Calculated properties

Formula, Symmetry, Method, E_form [eV/atom]
Ba2TiSiP4, "C2, #5", r2SCAN, -1.01
Cu3AsP, "R-3m, #166", r2SCAN+rVV10, -0.01
TlCuMoSe2S2, "C2, #5", r2SCAN, -0.51
TiTa3C, "Amm2, #38", r2SCAN, -0.30